First-principles data

KTlBe$_2$F$_8$ [C2/m] was studied in r2SCAN shifted to the HSE06 gap, where its refractive index at long wavelengths equals 1.42, its electronic permittivity equals 2.03, its refractive index at 589 nm equals 1.43, its birefringence at long wavelengths equals 0.022, its birefringence at 589 nm equals 0.024 and its Abbe number equals 57.
C15H17Cl2NO [Cc] was studied in r2SCAN+rVV10 shifted to the HSE06 gap, where its refractive index at long wavelengths equals 1.71, its electronic permittivity equals 2.94, its refractive index at 589 nm equals 1.74, its birefringence at long wavelengths equals 0.080, its birefringence at 589 nm equals 0.087 and its Abbe number equals 36.
NpSe$_2$Br$_2$ [C2/m] was studied in r2SCAN+rVV10 shifted to the HSE06 gap, where its refractive index at long wavelengths equals 2.45, its electronic permittivity equals 6.00, its refractive index at 589 nm equals 2.35, its birefringence at long wavelengths equals 0.137, its birefringence at 589 nm equals 0.530 and its onset of direct absorption at 1 per μm equals 1.57 eV.
Within r2SCAN+U shifted to the HSE06 gap, Mo$_2$O$_2$(PO$_4$)(P$_2$O$_7$) [P$\bar{1}$] is found to have a refractive index at long wavelengths of 1.82, an electronic permittivity of 3.32, a refractive index at 589 nm of 1.88, a birefringence at long wavelengths of 0.151, a birefringence at 589 nm of 0.185 and an onset of direct absorption at 1 per μm of 1.44 eV.
PtTiS4 [C2/m] was studied in r2SCAN+rVV10 shifted to the HSE06 gap, where its refractive index at long wavelengths equals 3.59, its electronic permittivity equals 12.9, its refractive index at 589 nm equals 3.21, its birefringence at long wavelengths equals 0.854, its birefringence at 589 nm equals 1.928 and its onset of direct absorption at 1 per μm equals 1.28 eV.
Within r2SCAN shifted to the HSE06 gap, ordered SrZr$_{0.2}$Ti$_{0.8}$O$_3$ [Cmmm] is found to have a refractive index at long wavelengths of 2.17, an electronic permittivity of 4.70, a refractive index at 589 nm of 2.24, a birefringence at long wavelengths of 0.005, a birefringence at 589 nm of 0.003 and a Abbe number of 21.
Ag2B2Se3S [C2] was studied in r2SCAN shifted to the HSE06 gap, where its refractive index at long wavelengths equals 2.75, its electronic permittivity equals 7.57, its refractive index at 589 nm equals 2.96, its birefringence at long wavelengths equals 0.158, its birefringence at 589 nm equals 0.208 and its onset of direct absorption at 1 per μm equals 2.99 eV.
Within r2SCAN+U shifted to the HSE06 gap, orthorhombic gallium iron oxide is found to have a refractive index at long wavelengths of 2.08, an electronic permittivity of 4.32, a refractive index at 589 nm of 2.15, a birefringence at long wavelengths of 0.050, a birefringence at 589 nm of 0.056 and a Abbe number of 19.